Calculated properties

[r2SCAN+rVV10] H3SiNMe2 adsorbed on the clean Pd(111) surface, coverage 0.95 per nm², reacted: split into SiC2H7N (on Pd) and 2 × H (on Pd), 2 Si-H bonds opened: min. d(Si–Pd), adsorbate Si to surface Pd = 2.26 Å, min. d(H–Pd), adsorbate H to surface Pd = 1.65 Å